Calculated properties

- CuGaTi2O6 (space group R3), -0.8% uniaxial strain along [1-100]: SevenNet-0 (machine-learned potential) cell volume per atom 10.5 A^3/atom
- WSeS (space group P-6m2): CHGNet 0.3.0+D3(BJ) (machine-learned potential) cell volume per atom 18.8 A^3/atom
- CuWS3Se (space group No. 156), at 3 GPa: rev-vdW-DF2 cell volume per atom 17.0 A^3/atom
- Ga3As2Sb (space group No. 44), -0.75% biaxial strain in the (001) plane: PBEsol cell volume per atom 24.3 A^3/atom